First-principles data

With r2SCAN, we obtain for Co substituting for Ru at the Σ5 (310)[001] symmetric tilt grain boundary in RuAl with the CsCl structure (one solute per 0.84 nm² of GB, occupying the most loosely packed Ru site) (remark: not checked against measurements) a segregation energy relative to a substitutional site in bulk RuAl (negative = favorable segregation) of -0.14 eV.